Computed values

1. inverse perovskite Ca$_{3}$OSn, Sn-site Ge (GeSn), 1 in 8: r2SCAN energy of substitution 0.38 eV